Computed values

According to DFT (r2SCAN), Ca2PtAl3 (P63/mmc, hexagonal) has a N(E) within ~0.4 eV of EF of 0.332 states/eV per atom.

At the DFT (r2SCAN) level, CrPd5Te (P4/mmm) (remark: not the ground state) shows a N(E) within ~0.4 eV of EF of 0.760 states/eV per atom, a spin polarization near the Fermi level of 61.41 % and a maximum local spin moment of 3.683 μ_B.

At the HSE12s level, Sr2IrCdIn (Cm, monoclinic) shows a N(E) within ~0.4 eV of EF of 0.536 states/eV per atom and an alloy formation enthalpy from the C2/m parent compounds Sr2IrCd2 and Sr2IrIn2 of 5.859 meV per atom.

At the DFT (r2SCAN) level, stannite Cu2CdSnSe4 (I-42m) shows a unit-cell parameter a of 5.857 angstrom and a unit cell dimension c of 11.46 angstrom. Experimentally, it has a = 5.831, c = 11.394 Å (stannite, 300 K).

At the hybrid DFT (HSE06) level, a Ti3CN2(110) slab (Cmcm, orthorhombic) (film thickness 8.0 Å) shows a calculated band gap of 0.00 eV.

At the MS-B86bl level, Hf6MnAsP (P-6, hexagonal) shows a N(E) within ~0.4 eV of EF of 0.742 states/eV per atom, a spin polarization near the Fermi level of 0.65 % and a maximum local spin moment of 1.340 μ_B.

According to HSEsol, a (110) film of CdSnSb2 (about 14 Å thick, with P for the outermost Sb) has an IP of 5.00 eV.

At the r²SCAN+D4 level, 3R-copper gallium oxide shows an enthalpy of formation of -1.54 eV per atom.

At the PET-OMAD-S (machine-learned potential) level, an AuAgBiSe3(010) slab (P21/m, monoclinic) (film thickness 8.2 Å) shows a γ_surf of 0.17 J/m2.

According to DFT (r2SCAN), Nb substituting for Mo in ScHfMo4 (F-43m) (1 in 16) has a unit-cell parameter a of 7.573 angstrom, a mean dopant–neighbour distance over the 6 closest atoms of 2.705 angstrom and a per-atom volume change ΔV/V0 of 0.667 %.

According to MS-B86bl, neutral interstitial copper (Cu_{i}) in BaP2O4H4 (Ccce, orthorhombic) (44-atom simulation cell) has a total magnetization of the cell of 0.999 μ_B and a maximum local spin moment of 0.258 μ_B.

At the DFT (r2SCAN) level, a RbMgCrF6(11-20) slab (P312, trigonal) (film thickness 10.5 Å) shows a maximum local spin moment of 2.552 μ_B.

According to DFT (r2SCAN), a Ti2GeO6(001) slab (P42/mnm, tetragonal) (film thickness 8.8 Å) has a calculated band gap of 1.99 eV.

According to HISS, a CsK2Br3(010) slab (Immm, orthorhombic) (film thickness 10.3 Å) has an IP of 7.01 eV.

According to HSE12s, a Na2BaSiSe4(100) slab (I-42m, tetragonal) (film thickness 3.7 Å) (remark: doubtful: it includes the strain energy of another functional's geometry) has a γ_surf of 0.35 J/m2.

According to HSEsol, a Mn2Fe3Pd3Ni2(110) slab (P4mm, tetragonal) (film thickness 3.8 Å) (remark: not the ground state) has a N(E) within ~0.2 eV of EF of 0.252 states/eV per atom, a spin polarization near the Fermi level of -28.63 % and a maximum local spin moment of 4.517 μ_B.

According to PET-OMat-S (machine-learned potential), a neutral nitrogen vacancy defect (v_{N}) (next to 3 Nb and 2 Ta) in TaNbN2 (P321, trigonal) (36-site supercell, all Δμ = 0 relative to the elemental phases) has a ΔEf of 2.58 eV.

According to hybrid DFT (HSE06), half-Heusler TiRhSb has a calculated band gap of 1.48 eV.

According to HISS, a two-dimensional structure of Pd3V2S8 has an IP of 7.98 eV.

According to DFT (r2SCAN), TiTaMoAl (P4mm, tetragonal) has an enthalpy of formation of -0.31 eV per atom.

At the hybrid DFT (HSE06) level, a ZrTi5C6(010) slab (C2/m, monoclinic) (film thickness 4.6 Å) shows a work function φ of 4.17 eV.

According to DFT-PBEsol, copper substituting for platinum (Cu_{Pt}) (site 2 of 4) in CaY3Pt8 (P3m1, trigonal) (substituted fraction x = 1/24) has a N(E) within ~0.4 eV of EF of 0.599 states/eV per atom.

According to hybrid DFT (HSE06), a HfNbN2(100) slab (Pbcm, orthorhombic) (film thickness 12.2 Å) has a calculated band gap of 0.00 eV.

According to PET-OMat-S (machine-learned potential), BaRh2Zn (R3m, rhombohedral) has a bulk elastic modulus of 69 GPa.

According to evGW0@PBEsol, Ca2MgO3 (P-3m1) has a calculated maximum gap around the Fermi energy of 6.392 eV and a calculated electronic gap between occupied and empty levels of 6.392 eV.

At the hybrid DFT (HSE06) level, boron substituting for germanium (B_{Ge}) in stannite copper cadmium germanium sulfide (substituted fraction x = 1/4) (remark: doubtful: it includes the strain energy of another functional's geometry) shows a substitution energy E_sub of 1.17 eV.

At the AM05 level, a W2Co(101) slab (I4/mcm, tetragonal) (film thickness 7.4 Å) (remark: doubtful: it includes the strain energy of another functional's geometry) shows a γ_surf of 3.99 J/m2.

According to SevenNet-l3i5 (machine-learned potential), In2Ga3Al3N8 (R3m, rhombohedral) has a bulk elastic modulus of 222 GPa.

At the PBEsol+U level, NdPdSb2 (P4/nmm) shows a N(E) within ~0.4 eV of EF of 1.085 states/eV per atom, a spin polarization near the Fermi level of 48.43 % and a maximum local spin moment of 3.278 μ_B.

At the TPSS level, antimony substituting for bismuth (Sb_{Bi}) (site 3 of 3) in Bi3InS6 (Cm, monoclinic) (substituted fraction x = 1/9) (remark: doubtful: it includes the strain energy of another functional's geometry) shows a substitution energy E_sub of 0.29 eV.

At the r²SCAN+SOC level, silicon substituting for germanium (Si_{Ge}) (site 2 of 3) in Ti3Ta3Ge4 (C2, monoclinic) (substituted fraction x = 1/12) shows a N(E) within ~0.4 eV of EF of 0.356 states/eV per atom.

At the DFT (LDA) level, Zr2Ti2Fe2As3 (Amm2, orthorhombic) (remark: doubtful: it includes the strain energy of another functional's geometry) shows an alloy formation enthalpy from the Amm2 parent compounds Ti4Fe2As3 and Zr4Fe2As3 of -88.47 meV per atom.